DFT results

Task: estimate the r2SCAN+rVV10 result for the reaction In(dmae)* + F* + Hdmae(g) → In(dmae)2* + HF(g) (dmae = 2-dimethylaminoethoxide) at a top In atom (originally bonded to 3 O and 3 F) on fluorinated bixbyite In2O3(111), with 3.4 F per nm² (1.78 nm² cell) (remark: not checked against measurements; a state may be metastable; crowded by its periodic images).
Answer: energy of reaction for ligand uptake -0.20 eV

Task: estimate the rev-vdW-DF2//r2SCAN+rVV10 result for the reaction Hf(HCOO)2* + F* + HCOOH(g) → Hf(HCOO)3* + HF(g) at a top Hf atom (originally bonded to 6 F) on HfOF2 (amorphous) (surface area of 1.39 nm² per cell) (remark: not checked against measurements; a state may be metastable; one site of one small amorphous model).
Answer: energy of reaction for ligand uptake 0.09 eV

Q: What does rev-vdW-DF2//r2SCAN+rVV10 give for the reaction Al(CF3COO)* + F* + CF3COOH(g) → Al(CF3COO)2* + HF(g) at a top Al atom (originally bonded to 6 F) on α-AlF3(01-12) at its sixfold site (1.92 nm² cell) (remark: not checked against measurements; a state may be metastable)?
A: The energy of reaction for ligand uptake is 0.10 eV.

Task: estimate the HSE06-D3(BJ)//r2SCAN+rVV10 result for the reaction Sc* + F* + HBr(g) → ScBr* + HF(g) at a top Sc atom (originally bonded to 6 F) on ScF3(100) at its sixfold site (1.62 nm² cell) (remark: not checked against measurements).
Answer: energy of reaction for ligand uptake -0.08 eV

Q: What does ωB97M-V//r2SCAN+rVV10 give for the reaction ZrH* + F* + H2(g) → ZrH2* + HF(g) at a top Zr atom (originally bonded to 6 F) on ZrF4 (amorphous) (surface area of 1.39 nm² per cell) (remark: not checked against measurements; one site of one small amorphous model)?
A: The energy of reaction for ligand uptake is 2.05 eV.

Task: estimate the ωB97M-V//r2SCAN+rVV10 result for the reaction La(OH)* + Cl* + H2O(g) → La(OH)2* + HCl(g) at a top La atom (originally bonded to 8 Cl) on (10-10) facet of LaCl3 (surface area of 1.96 nm² per cell) (remark: not checked against measurements).
Answer: energy of reaction for ligand uptake 0.29 eV

Task: estimate the RPBE//r2SCAN+rVV10 result for the reaction AlCl3(py)* + pyridine(g) → AlCl3(py)2* (py = pyridine) at a top Al atom (originally bonded to 3 O) on adsorbate-free α-Al2O3(0001) (surface area of 1.37 nm² per cell) (remark: not checked against measurements; a state may be metastable; crowded by its periodic images).
Answer: energy of reaction for ligand uptake 0.54 eV

Q: What does RPBE//r2SCAN+rVV10 give for the reaction Hf* + F* + CH3SH(g) → Hf(SCH3)* + HF(g) at a top Hf atom (originally bonded to 6 F; already out on the surface, 6.3 Å from its lattice site) on fluorinated (-111) facet of m-HfO2 carrying 18.3 F per square nanometre (rebuilt surface structure, A_cell = 1.31 nm²) (remark: not checked against measurements; the surface has many rebuilt forms, and lower ones may exist; the surface is metastable, as it has a lower form)?
A: The energy of reaction for ligand uptake is 2.18 eV.